Simulation summary

At the PBEsol level, ilmenite-type sodium manganese trichloride (remark: doubtful) shows an electron effective mass of 4.71 m_e.